Within LAK, Al-for-Si substitution in the W(110)/a-SiO2/W(110) stack (excess O: 1.8 nm⁻²) (in the a-SiO2 dielectric, 9.5 Å from the terminating plane of the electrode at interface 1, first shell of 4 O, density per area 8.8×10¹³ cm⁻²) (remark: one site in one model) is found to have a defect charge q for the Fermi level at that of the electrode of -1 e. Within r2SCAN, Al-for-Hf substitution in the W(110)/a-HfO2/W(110) stack (excess O: 6.2 nm⁻²) (in the a-HfO2 dielectric, 9.3 Å from the terminating plane of the electrode at interface 2, first shell of 7 O, density per area 8.8×10¹³ cm⁻²) (remark: one site in one model) is found to have a defect charge q for the Fermi level at that of the electrode of -1 e, a defect-to-electrode electron transfer (Bader charge analysis) of -0.37, an atoms-in-molecules (AIM) net charge on the aluminum atom of 2.57 e and a length of the shortest bond formed by the Al atom, with O of 1.78 Å. H_O in orthorhombic Hf0.5Zr0.5O2 between TiN(111) electrodes with 5.6 extra O per nm² (8.0 Å from the surface atomic plane of the electrode at interface 1, on an orthorhombic Hf0.5Zr0.5O2 site coordinated to 2 Hf and 1 Zr, areal concentration 6.3×10¹³ cm⁻²) was studied in r2SCAN (remark: one site in one model; the defect moves or rebonds away from this site; includes another atom's leaving its site; the oxide holds a little charge at the Fermi level), where its defect charge q for the Fermi level at that of the electrode equals -1 e. substitutional La at the Al site in an amorphous Al2O3 stack between TaN(001) electrodes with 4.8 extra O/nm² (in the a-Al2O3 dielectric, 8.6 Å from the terminating plane of the electrode at interface 2, first shell of 4 O, density per area 8.0×10¹³ cm⁻²) was studied in LAK (remark: one site in one model; the defect moves or rebonds away from this site), where its defect charge q for the Fermi level at that of the electrode equals 0.00 e, its defect-to-electrode electron transfer (Bader charge analysis) equals 0.03 and its atoms-in-molecules (AIM) net charge on the lanthanum atom equals 2.16 e. an O vacancy in a stack of monoclinic ZrO2(010) sandwiched between TiN(001) electrodes (interface #1, 7.2 Å from the electrode's outermost atomic layer, in the monoclinic phase of ZrO2, CN = 3 (Zr), 9.2×10¹³/cm²) was studied in HSE06 (remark: one site in one model), where its defect charge q for the Fermi level at that of the electrode equals 0.00 e, its defect-to-electrode electron transfer (Bader charge analysis) equals 0.01 and its shortest distance between Zr atoms across the vacancy equals 3.29 Å. Within HSE06, an oxygen vacancy in an O-rich Ru(0001)/a-SiO2/Ru(0001) stack (1.1 additional O per nm²) (in the a-SiO2 dielectric, 8.3 Å from the terminating plane of the electrode at interface 1, first shell of 2 Si, density per area 10.5×10¹³ cm⁻²) (remark: one site in one model; run without spin) is found to have a defect charge q for the Fermi level at that of the electrode of 0.00 e, a defect-to-electrode electron transfer (Bader charge analysis) of 0.00 and a shortest distance between Si atoms across the vacancy of 2.35 Å. Cl in place of O in a stack of (010) monoclinic HfO2 between (001) TiN electrodes (interface #1, 10.3 Å from the electrode's outermost atomic layer, in the monoclinic phase of HfO2, CN = 3 (Hf), 9.4×10¹³/cm²) was studied in HSE06 (remark: one site in one model), where its defect charge q for the Fermi level at that of the electrode equals 1 e, its defect-to-electrode electron transfer (Bader charge analysis) equals 0.47, its length of the shortest bond formed by the Cl atom, with Hf equals 2.39 Å and its atoms-in-molecules (AIM) net charge on the chlorine atom equals -0.69 e. an O vacancy in a stack of amorphous HfO2 sandwiched between Ti3AlC(001) electrodes (in the a-HfO2 dielectric, 5.3 Å from the terminating plane of the electrode at interface 2, first shell of 4 Hf, density per area 7.2×10¹³ cm⁻²) was studied in HSE06 (remark: one site in one model; run without spin), where its defect charge q for the Fermi level at that of the electrode equals 0.00 e, its defect-to-electrode electron transfer (Bader charge analysis) equals 0.01 and its shortest distance between Hf atoms across the vacancy equals 3.29 Å.